HSE06 on r2SCAN geometries gives an O atom (bonded to 1 In and 2 Ga; 3.75 Å from the defect) at an O vacancy (charge +2; the missing O was bonded to 2 In, 1 Ga and 1 Zn; nearest metals Ga at 2.0 Å, Zn at 2.0 Å, In at 2.2 Å, In at 2.7 Å and In at 2.8 Å) in amorphous InGaZnO4 of low density (5.53 g/cm³) (remark: such values missed their lab check; a learned potential made the glass) a ¹⁷O quadrupolar coupling constant C_Q of 4.74 MHz.